DFT results

HSE06 on r2SCAN geometries predicts that a Ga atom (bonded to 4 O; 2.84 Å from the defect) at an O vacancy (charge +2; the missing O was bonded to 1 In, 1 Ga and 1 Zn; nearest metals In at 2.5 Å, Zn at 2.7 Å, Ga at 2.8 Å, Zn at 3.0 Å and In at 3.1 Å) in InGaZnO₄ (amorphous, low density, 5.24 g/cm³) (remark: such values missed their lab check; a learned potential made the glass) has a quadrupole coupling C_Q of ⁷¹Ga of 25.6 MHz.